Crystal  Symmetry  Theory  Result
SrLuAuTe3  Cmcm  r²SCAN+rVV10  density 7.92 g/cm³; cohesive energy 4.29 eV/atom
LiHgO(101) slab  I4/mmm, no. 139  DFT-r2SCAN  surface energy 0.28 J/m2
InGeSi  P-3m1, no. 164  DFT-r2SCAN  formation energy 0.01 eV/atom
Co<sub>3</sub>In<sub>3</sub>P<sub>4</sub>  P2<sub>1</sub>/m, no. 11  r²SCAN+rVV10  formation energy -0.31 eV/atom
In<sub>6</sub>IrO<sub>12</sub>  R-3, no. 148  DFT-r2SCAN  gain of a spin spiral over the lowest collinear order 0.0 meV per magnetic atom; twist of the spin spiral 0 ° per nm; angle from collinear of the spiral's nearest spins that turn 0.00 °; share of a twist's cost that competing couplings take away 70 %
CuSn2Bi3  P-3m1  r²SCAN+rVV10  magnetic moment 0.00 μB/atom
Nb15Al3Sn2  P2/m  DFT-r2SCAN  magnetic moment 0.00 μB/atom
Fe<sub>3</sub>B  P4<sub>2</sub>/n, no. 86  DFT-r2SCAN  bulk modulus 214 GPa
Y2Co(SO4)2(TeO3)2  P-1  r²SCAN+U  density 4.52 g/cm³; energy above competing phases -27 meV/atom
CuV<sub>2</sub>S<sub>4</sub>  Fd-3m, no. 227  r²SCAN+rVV10  formation energy -1.01 eV/atom
LaMnHfO5  P21/c  r²SCAN+U  largest atomic moment 3.31 μB; magnetisation 0.00 T; lead of parallel spins over the best other order -10.9 meV per magnetic atom
GaCr<sub>2</sub>VN<sub>2</sub>  P-6m2, no. 187  DFT-r2SCAN  density 6.64 g/cm³; energy above competing phases 71 meV/atom; cohesive energy 4.72 eV/atom; states at Fermi level 0.31 per eV per atom